First-principles data

HSE06 hybrid DFT run on substitutional zinc (Zn_Hf) near the interface in an amorphous HfO2-on-In3GaZn2O8 stack, both layers amorphous, 5.8 Å into the amorphous HfO2 from interface 2, at a site bonded to 6 O (remark: one site in one model; a metastable level; this method missed its lab check) finished: transition level above valence band of amorphous HfO2 (-1/-2) = 1.08 eV, transition level below conduction band of amorphous HfO2 (-1/-2) = 4.48 eV
HSE06 hybrid DFT run on alpha-quartz SiO2 (space group P3221), As on Si's site next to Ge on Si's site, charge 0, spin 1/2, about C1 symmetry, nucleus: Si with 4 O at 1.61 to 1.62 Å, 3.18 Å from the atom with the most spin (remark: this charge is never the stable one; the isotropic part lacks core polarization) finished: principal ²⁹Si hyperfine value (smallest in size) = -18.9 MHz, principal ²⁹Si hyperfine value (middle in size) = -19.0 MHz, principal ²⁹Si hyperfine value (largest in size) = -23.1 MHz
DFT-LDA run on stack of α-In2Se3-type Ga2Se3 (fourfold side down), α-In2Se3-type Ga2Se3 (fourfold side up) and α-In2Se3-type Ga2Se3 (fourfold side down) (bottom to top) in AbBcA BaCcB CaAbC stacking, sites lettered from the bottom, anions in capitals (remark: not checked against measurements; the LDA lacks long-range dispersion) finished: interlayer binding energy (per interface) = 9.85 meV/Å²
HSE06 on r2SCAN geometries run on amorphous mixed oxide of indium, gallium and zinc in the atomic proportions 2:1:1, O atom (bonded to 2 In and 1 Ga; 3.18 Å from the defect) at an O vacancy holding one H (charge +1; as H on metal; the missing O was bonded to 2 In and 2 Zn; nearest metals Zn at 1.8 Å, Zn at 2.0 Å, In at 2.3 Å, In at 2.6 Å and Ga at 3.4 Å) (remark: such values missed their lab check; a learned potential made the glass) finished: quadrupole coupling C_Q of ¹⁷O = 5.72 MHz
r2SCAN meta-GGA run on cubic AlAs (space group F-43m, no. 216), perfect 60° dislocation, Burgers vector 1/2⟨110⟩, line along ⟨110⟩, glide plane (111), core structure: glide set, with a 5/7 ring and a single period, dipole array with cores 20 Å apart (remark: not checked against measurements) finished: smallest bond angle (at the As core) = 81 degrees, largest bond angle (at the As core) = 135 degrees, lowest change in an atom's Voronoi volume from the bulk (at the As core) = -7.6 %, highest change in an atom's Voronoi volume from the bulk (at the As core) = 9.2 %
HSE06-D3(BJ)//r2SCAN+rVV10 run on otherwise Cl-terminated Si(001)-(2×1), reaction PH3(g) → PH2* + H* (dissociative adsorption) at the two atoms of one dimer (bare Si and bare Si), 2.36 nm² cell (remark: not checked against measurements) finished: adsorption energy before reaction (negative if bound) = -1.64 eV, reaction energy (from the separated reactants to the product) = -2.62 eV
r2SCAN meta-GGA run on trigonal W2C (space group P-31m, no. 162), Ag_W defect, rich limits set by the pure elements or spontaneous vacancies, ignoring other compounds (remark: not checked against measurements) finished: solution energy (W-rich, Ag from bulk Ag) = 2.43 eV, solution energy (C-rich, Ag from bulk Ag) = 2.39 eV
r2SCAN+rVV10 run on hydroxylated bixbyite Y2O3(111) slab carrying 3.1 bridge-bonded OH per nm², band of the bend of OH bonded to three Y (the higher in wavenumber of 2 such; 6 modes per cell), 1.9 nm² cell (remark: such values missed their lab check in r2SCAN+rVV10) finished: harmonic wavenumber of the band's lowest mode = 558 cm-1, harmonic wavenumber of the band's highest mode = 592 cm-1, harmonic wavenumber (as seen by a field normal to the surface) = 576 cm-1, harmonic wavenumber (as seen by a field parallel to the surface) = 567 cm-1
rev-vdW-DF2 on r2SCAN+rVV10 geometries run on one Au atom on free-standing monolayer 1T-SnS2 with one S vacancy in the upper face (remark: not checked against measurements) finished: barrier to pass through the sheet from where it lands (from above) = 1.61 eV, barrier to pass through the sheet from where it lands (from below) = 1.38 eV
transition-state theory on rev-vdW-DF2//r2SCAN+rVV10 run on pristine Ru(0001), reaction RuO4 → RuO3* + O* at a full inhibitor layer of N,N-dimethylaniline (bound by PhNMe2 → C8H10N* + ½ H2; 1.9 per nm²), 1.57 nm² cell, gas at 10 Pa (remark: not checked against measurements; from a constrained structure, not a true saddle; its electronic state is in doubt; other bonds change too; the inhibitors move aside, over an unknown barrier; with estimated vibrations) finished: log10 of the net rate per site in s⁻¹, ignoring competing reactions (150 °C) = 4.3, log10 of the net rate per site in s⁻¹, ignoring competing reactions (250 °C) = 4.3, log10 of the net rate per site in s⁻¹, ignoring competing reactions (350 °C) = 4.2
rev-vdW-DF2 run on dissociation of MoO(OH)Cl2* into MoOCl2* and OH* on Mo/N-terminated β-Mo2N(001) (remark: this method puts whole depositions too far uphill) finished: reaction energy (each species adsorbed separately) = 0.86 eV
DFT-LDA run on layered hexagonal (held flat) Al0.67Sc0.33N with Ga on 16.7% of the cation sites, clamped to the wurtzite phase's (0001) plane at +3% biaxial strain, one quasi-random Al24Sc16Ga8N48 cell (remark: not checked against measurements) finished: energy relative to the wurtzite film = 70.4 meV per formula unit
transition-state theory on HSE06-D3(BJ)//r2SCAN+rVV10 run on a-Al2O3 slab with 7.2 surface OH per nm², reaction O-H* + MoO2Cl2 → O-MoO2Cl* + HCl at a full inhibitor layer of pyrrole (bound by pyrrole + OH* → C4H4N* + H2O; 2.7 per nm²), less one molecule per cell,, 1.11 nm² cell, gas at 10 Pa (remark: not checked against measurements; no saddle was found; one patch of a glass that a learned potential made; the products lie above the transition state; the slab has a lower form; with estimated vibrations) finished: log10 of the reaction probability per collision (400 °C) = -0.2
r2SCAN+rVV10 run on freestanding Hf0.5Zr0.5O2 membrane with (210) faces and 8 cation layers, derived from the antipolar orthorhombic Pbca polymorph, indexed on a 10.0 × 5.2 × 5.1 Å cell, Hf and Zr in alternate planes, bare (remark: not checked against measurements) finished: mean bond length in cation layer 1 (counted from the face with the higher vacuum level) = 2.069 Å, mean bond length in cation layer 2 (counted from the face with the higher vacuum level) = 2.136 Å, mean bond length in cation layer 3 (counted from the face with the higher vacuum level) = 2.137 Å, mean bond length in cation layer 4 (counted from the face with the higher vacuum level) = 2.141 Å, mean bond length in cation layer 5 (counted from the face with the higher vacuum level) = 2.141 Å, mean bond length in cation layer 6 (counted from the face with the higher vacuum level) = 2.136 Å
TASK run on Si dangling bond (backed by three N) near the interface of SiO2 on Si3N4 (model 2), 5.4 Å into the amorphous Si3N4 from interface 1 (remark: one site in one model; the defect moves or rebonds away from this site; the same calculation in HSE06 missed its lab check) finished: transition level above valence band of amorphous Si3N4 (+1/-1) = 1.08 eV
RPBE run on C54 TiSi2 (space group Fddd), Sb on Ti's site (remark: not checked against measurements) finished: lowest principal value of the elastic dipole (positive if it expands the crystal) = 6.7 eV, middle principal value of the elastic dipole (positive if it expands the crystal) = 10.6 eV, highest principal value of the elastic dipole (positive if it expands the crystal) = 20.8 eV
RPBE run on cubic Cu (space group Fm-3m, no. 225), N_i defect (remark: not checked against measurements) finished: formation energy relative to that of N's most stable site = 0.00 eV
scalar-relativistic Hartree-Fock run on an isolated pair of neutral Fe and Cu atoms, lowest electronic state found, relative to the separate atoms (remark: not checked against measurements) finished: interaction energy (0.6 Å apart) = 614.9 eV, interaction energy (0.7 Å apart) = 347.3 eV, interaction energy (0.8 Å apart) = 209.2 eV, interaction energy (0.9 Å apart) = 131.3 eV, interaction energy (1 Å apart) = 83.51 eV, interaction energy (1.1 Å apart) = 53.58 eV
r2SCAN meta-GGA run on amorphous indium gallium zinc oxide (In:Ga:Zn = 2:3:1 in atomic ratio) with interstitial hydrogen (remark: a learned potential made the glass; not checked against measurements) finished: standard deviation over sites of the lowest single-hop barrier (charge +1, the proton moves to another O) = 0.26 eV
RPBE//r2SCAN+rVV10 run on Cl-covered Mo(100) at a coverage of 15.2 Cl atoms/nm², starting from the clean surface, removal of one surface atom as MoCl4(g), 0.79 nm² cell (remark: not checked against measurements; a rebuilt layer, which a real surface needn't reach; an upper bound; r2SCAN+rVV10's magnetism here may be an artefact) finished: removal energy (at the easiest site found, with any ligands taken from the surface) = -0.82 eV
r2SCAN meta-GGA run on amorphous In2O3, 12 O atoms (those within 4 Å of the defect) at interstitial H (charge -1; as H on metal; nearest metals In at 1.8 Å, In at 1.9 Å, In at 3.2 Å, In at 3.3 Å and In at 3.4 Å) (remark: not checked against measurements; a learned potential made the glass; usually not the lowest form at this charge; includes a lasting rearrangement of the glass; without the cell's charged background, about 0.2 eV higher per unit of positive charge) finished: mean initial-state O 1s binding-energy shift (relative to the same atoms without the defect) = -0.04 eV
ωB97M-V/SMD//B3LYP-D4 run on HCl-mediated splitting of the Al–O bond in the Al(OH)2(H2O)-OSi(OH)3 cluster model of aluminum silicate in aqueous media, 3 further explicit waters, etchant at 1 mol/L, its parts already together, a path on which the metal first binds the new group (remark: this method missed its lab check; includes the metal's uptake of water; the metal may hold too few waters; forms with a further bridge, which can be much lower, were left out) finished: electronic energy of the product complex relative to the separated reactants = -77.2 kJ/mol
HSE06 on r2SCAN geometries run on InGaZnO4 quenched into the amorphous state at 3 K ps⁻¹, In atom (bonded to 6 O at 2.09 to 2.40 Å), defect-free, quenched sample 4 (remark: such values missed their lab check, which had only other elements; a learned potential made the glass) finished: quadrupole coupling C_Q of ¹¹⁵In = -251 MHz
a collision-limit estimate on ωB97M-V//PBE0-D3(BJ) run on gas-phase reaction Ru(dmamp)2 → Ru(dmamp) + dmamp, dmamp: 1-dimethylamino-2-methyl-2-propoxo (remark: not checked against measurements; a ground state's spin is unsure) finished: log10 of an upper bound on the high-pressure rate constant in s⁻¹ (200 °C) = -34.0, log10 of an upper bound on the high-pressure rate constant in s⁻¹ (300 °C) = -24.2, log10 of an upper bound on the high-pressure rate constant in s⁻¹ (400 °C) = -17.4